First-principles data

According to MACE-MPA-0 (machine-learned potential), WMo3N4 (Pmm2) has an atomic volume of 10 Å3/atom.